Simulation summary

ZrHf3O8 (space group I-42m); DFT-PBEsol; softest optical mode frequency at q = 0 (negative if unstable): 69.58 cm-1; direction-averaged optical dielectric constant: 5.250; long-wavelength refractive index n_∞ averaged over polarisation directions: 2.291; birefringence Δn (n_e − n_o): -0.110
insoluble anhydrite (CaSO4), biaxially strained by +1% in the (100) plane, cell otherwise fixed; DFT-PBEsol; softest optical mode frequency at q = 0 (negative if unstable): 64.48 cm-1; direction-averaged optical dielectric constant: 2.720; long-wavelength refractive index n_∞ averaged over polarisation directions: 1.649; vs experiment: unstrained CaSO4 (Cmcm): refractive index 1.576 (at 589 nm); unstrained CaSO4 (anhydrite, Cmcm): electronic permittivity 2.5 (polycrystal, at optical frequencies)
KBiZr2O6 (space group P4/mmm); MACE-MPA-0 (machine-learned potential); softest optical mode frequency at q = 0 (negative if unstable): -174.3 cm-1
Mg2CdZn3Te6 (space group P3m1); PET-MAD-S 1.6 (machine-learned potential); softest optical mode frequency at q = 0 (negative if unstable): 20.35 cm-1
AlHfCSi (space group R3m); PET-OMat-S (machine-learned potential); softest optical mode frequency at q = 0 (negative if unstable): 134.6 cm-1
ScLiS2 (space group R-3m), (0001) biaxial strain, ε = -2%; PBE+D3(BJ)-ATM; softest optical mode frequency at q = 0 (negative if unstable): 206.9 cm-1
rosiaite-type CaSb2O6, +0.75% [1-100] uniaxial strain; DFT-PBEsol; softest optical mode frequency at q = 0 (negative if unstable): 136.6 cm-1; direction-averaged optical dielectric constant: 3.620; long-wavelength refractive index n_∞ averaged over polarisation directions: 1.903
CdZrO3 (space group R3c); vdW-DF2; softest optical mode frequency at q = 0 (negative if unstable): 71.75 cm-1
Sc3InO6 (space group R-3); MACE-MPA-0 (machine-learned potential); softest optical mode frequency at q = 0 (negative if unstable): 117.3 cm-1
tetragonal WSi2 (space group I4/mmm), (001) biaxial strain, ε = -1.5%; PET-OMat-S (machine-learned potential); softest optical mode frequency at q = 0 (negative if unstable): 271.6 cm-1
rhombohedral Sb (space group R-3m), (0001) biaxial strain, ε = -1%; DFT-PBEsol; softest optical mode frequency at q = 0 (negative if unstable): 97.69 cm-1
Zn3PbSe2Te2 (space group Pm); SevenNet-l3i5 (machine-learned potential); softest optical mode frequency at q = 0 (negative if unstable): 10.77 cm-1